Simulation summary

When CoSb2O3I2 (P-1, #2) is calculated with r²SCAN+U+rVV10, the net magnetization is 0.0 μB per atom.

We ran r²SCAN+rVV10 on UCeBa2Se6 (P2_1/c, #14) and found that its net magnetization is 0.0 μB per atom.

When Ru2BrCl5 (Pmmn, #59) is calculated with r²SCAN+rVV10, the net magnetization is 0.1 μB per atom.

When Cs3Tl2NpCl9 (P-3m1) is calculated with r²SCAN+rVV10, the net magnetization is 0.0 μB per atom.

When C16H8Cl3Cu2N4S4Se4 (P-1, #2) is calculated with r²SCAN+rVV10, the net magnetization is 0.0 μB per atom.

We ran r²SCAN+U on ZnMnF4 (P21/c) and found that its net magnetization is 0.0 μB per atom.

We ran r²SCAN+U+rVV10 on Os2CuF12 (P-1, #2) and found that its net magnetization is 0.0 μB per atom.

When FeRbFr2F6 (Fm-3m, #225) is calculated with r²SCAN+U, the net magnetization is 0.5 μB per atom.

We ran DFT (r2SCAN) on FeMn5Ti2B2 (P4/mbm, #127) and found that its net magnetization is 1.3 μB per atom.

We ran DFT (r2SCAN) on La5NiZn2 (Pbam) and found that its net magnetization is 0.0 μB per atom.

When WFeRh2 (I4/mmm) is calculated with DFT (r2SCAN), the net magnetization is 0.7 μB per atom.

When Pt2Co2V (Cmcm, #63) is calculated with DFT (r2SCAN), the net magnetization is 0.5 μB per atom.

We ran r²SCAN+U on MnMgO2 (R-3m, #166) and found that its net magnetization is 0.0 μB per atom.

We ran r²SCAN+U on Ti4V(PO4)6 (R-3) and found that its net magnetization is 0.1 μB per atom.

When cubic ZrMnF6 is calculated with r²SCAN+U, the net magnetization is 0.0 μB per atom.

When NpAgBr5 (C2/c, #15) is calculated with r²SCAN+rVV10, the net magnetization is 0.0 μB per atom.